{"compound": "PbAu3O6", "space_group": "R-3, #148", "method": "r²SCAN", "E_form [eV per atom]": -0.31}
{"compound": "YAl7N8", "space_group": "Cm, #8", "method": "HSE", "E_form [eV per atom]": -1.40}
{"compound": "V(PO4)F", "space_group": "C2/c", "method": "r2SCAN+U", "E_form [eV per atom]": -2.58}
{"compound": "CeAgPO", "space_group": "R-3m, #166", "method": "r2SCAN+rVV10", "E_form [eV per atom]": -1.84}
{"compound": "LiVO(PO4)·2H2O", "space_group": "Cmce", "method": "r2SCAN+U", "E_form [eV per atom]": -1.93}
{"compound": "NiTa8C4S8", "space_group": "P-3m1, #164", "method": "r²SCAN", "E_form [eV per atom]": -0.99}
{"compound": "Ag4HfTe4", "space_group": "I-42m, #121", "method": "r2SCAN+rVV10", "E_form [eV per atom]": -0.26}
{"compound": "SrTl7", "space_group": "Fm-3m", "method": "r²SCAN", "E_form [eV per atom]": -0.14}
{"compound": "Pb5Zr2Ti3O15", "space_group": "Pmm2", "method": "r2SCANh", "E_form [eV per atom]": -2.60}
{"compound": "MgZnTeSe", "space_group": "P3m1, #156", "method": "r²SCAN", "E_form [eV per atom]": -0.99}
{"compound": "MgCdZn2Se4", "space_group": "I-42m, #121", "method": "r²SCAN", "E_form [eV per atom]": -0.97}
{"compound": "CdBeO2", "space_group": "I-42d, #122", "method": "r²SCAN", "E_form [eV per atom]": -2.01}
{"compound": "Na5Co3F12", "space_group": "P-62m, #189", "method": "r2SCAN+U", "E_form [eV per atom]": -2.65}
{"compound": "La3AgGeS7", "space_group": "P6_3, #173", "method": "r²SCAN", "E_form [eV per atom]": -1.77}
{"compound": "Hf3ZrBN3", "space_group": "R3m, #160", "method": "r²SCAN", "E_form [eV per atom]": -1.60}
{"compound": "SrCu9Zn2", "space_group": "I4_1/amd, #141", "method": "GGA-PBEsol", "E_form [eV per atom]": -0.05}
{"compound": "Ba5Sb3O", "space_group": "I4/mcm, #140", "method": "r2SCAN+rVV10", "E_form [eV per atom]": -1.67}
{"compound": "YAuZn4", "space_group": "P-6m2, #187", "method": "r²SCAN", "E_form [eV per atom]": -0.43}
{"compound": "Sr3In2P4", "space_group": "Pnnm, #58", "method": "r²SCAN", "E_form [eV per atom]": -1.02}
{"compound": "LaCdGa", "space_group": "C2/m, #12", "method": "r²SCAN", "E_form [eV per atom]": -0.58}
{"compound": "Zr2ZnSb3", "space_group": "P-4m2", "method": "r2SCAN+rVV10", "E_form [eV per atom]": -0.62}
{"compound": "Sc4GeTe3", "space_group": "C2/m, #12", "method": "r²SCAN", "E_form [eV per atom]": -1.28}
{"compound": "barium metasilicate", "space_group": "R-3m, #166", "method": "HSE", "E_form [eV per atom]": -2.83, "measured": "BaSiO3 (P212121): formation enthalpy -1618 kJ/mol, or -3.3539 eV/atom (298 K)"}
{"compound": "In8BiAs7", "space_group": "F-43m", "method": "r2SCAN+rVV10", "E_form [eV per atom]": -0.30}